DFT results

crystal & system & method & ZPE(product) − ZPE(separated reactants) [eV] \\
\hline
(101) surface of α-cristobalite SiO$_2$ with a single-silanol density of 4.9 nm⁻² & etch step (*CH2)(*O)2SiF + H(g) → (*CH2)(*O)SiF• + *OH (H• breaking the Si-O back bond, from the O side; CH2 in place of one of the site's O neighbours), A$_{cell}$ = 1.63 nm² & r2SCAN+rVV10 & 0.24 \\